{"formula": "bixbyite In2O3", "sg": "Ia-3", "case": "interstitial H next to interstitial O, net spin 1 μB at charge 0 and 0 μB at charge -1", "xc": "hybrid DFT (HSE06)", "remark": "one charge is never the lowest (negative U); the host also self-traps holes; such energies were too low in their lab check", "vertical transition energy for radiative hole capture, initial charge state -1 [eV]": 0.49}
{"formula": "α-cristobalite SiO2(101) surface with 4.9 single silanol groups/nm²", "case": "reaction O-Sn(tBu)(NMe2)2* + NH3 → O-Sn(tBu)(NH2)(NMe2)* + HNMe2 (co-reactant's ligand exchange; following O-H* + Sn(tBu)(NMe2)3 → O-Sn(tBu)(NMe2)2* + HNMe2; the grafted Sn is bonded to one O of the surface), 1.63 nm² surface cell", "xc": "transition-state theory on RPBE//r²SCAN+rVV10", "remark": "r2SCAN+rVV10 missed its lab check on barriers; a lower path may exist", "log10(r/s⁻¹) per free site from the gas at 1 Torr and 100 °C": -9.8, "log10(r/s⁻¹) per free site from the gas at 1 Torr and 200 °C": -7.4, "log10(r/s⁻¹) per free site from the gas at 1 Torr and 300 °C": -5.8, "log10(r/s⁻¹) per free site from the gas at 1 Torr and 400 °C": -4.6, "base-10 log of the elementary-step rate constant, in s⁻¹, from the adsorbed initial state at 100 °C": -2.7, "base-10 log of the elementary-step rate constant, in s⁻¹, from the adsorbed initial state at 200 °C": 0.4}
{"formula": "(101)-oriented TiO2/SnO2 superlattice in the rutile structure", "case": "3 + 1 cation layers per period, relaxed at zero stress, P21/c, referred to the ideal rutile unit cell axes", "xc": "DFT-LDA", "remark": "not checked against measurements; the rutile cell can't hold a distortion that may lower it", "a [Å]": 4.591, "unit-cell edge length b [Å]": 4.605, "c lattice parameter [Å]": 2.999, "volume per formula unit [Å^3]": 31.71}
{"formula": "a single Zn adatom at a close-packed step of Nb(110)", "xc": "transition-state theory on r²SCAN+rVV10 with PBEsol's prefactor", "remark": "this method missed its lab check on barriers; the program warned about an electronic state; the slab's magnetism may be an artefact", "k_edge per path for hopping along the step foot (T = 25 °C) [s⁻¹]": 6.2e+07, "k_edge per path for hopping along the step foot (T = 100 °C) [s⁻¹]": 5.1e+08, "k_edge per path for hopping along the step foot (T = 250 °C) [s⁻¹]": 5.7e+09, "k_edge per path for hopping along the step foot (T = 400 °C) [s⁻¹]": 2.2e+10}
{"formula": "amorphous Ga-Zn oxide (Ga:Zn = 1:1)", "case": "Zn atom (bonded to 4 O; to 3 O without the defect; 3.94 Å from the defect) at an O vacancy with one H 3.9 Å away (charge -1; as H on metal; the missing O was bonded to 3 Ga; the metals nearest to the vacant site are Ga at 1.3 Å, Ga at 1.5 Å, Zn at 1.8 Å, Zn at 3.2 Å and Zn at 3.3 Å)", "xc": "DFT (r2SCAN)", "remark": "such values missed their lab check; a learned potential made the glass; metals trap two of the electrons", "C_Q(⁶⁷Zn) [MHz]": 31.7, "quadrupole asymmetry parameter η": 0.18}
{"formula": "hexagonal ZnO (zinc(II) oxide)", "sg": "P63mc, #186", "case": "Cu substituting for Zn at a mixed (a+c) threading dislocation, 1/3⟨11-23⟩(1-100) slip system, dislocation line along [0001], lowest-energy core configuration found, 1 defect per 10.4 Å of dislocation length", "xc": "DFT (r2SCAN)", "remark": "this method missed its lab check in Si; may not be converged with the cell's size", "defect–dislocation interaction energy at defect charge q = 0, with attraction counted as positive [eV]": 0.98}
{"formula": "wurtzite AlN", "sg": "P63mc", "case": "Li on Al's site next to Si on Al's site, charge 0, spin 1/2, about C1 symmetry, nucleus: N with 4 Al at 1.89 to 1.90 Å, 2.88 Å from the atom with the most spin", "xc": "r²SCAN on HSE06 geometries", "remark": "in a test radical the isotropic part was over 25% off the all-electron value", "isotropic ¹⁴N hfcc [MHz]": 4.45, "¹⁴N anisotropic hyperfine constant b (A∥ = a + 2b) [MHz]": 2.61}
{"formula": "a 4-layer stack of H-MoTe2 in AbA CaC AbA BcB stacking", "case": "sites lettered from the bottom, anions in capitals", "xc": "optB86b-vdW", "remark": "not checked against measurements; sensitive to the choice of valence shells", "interlayer binding energy per interface [meV/Å²]": 24.87}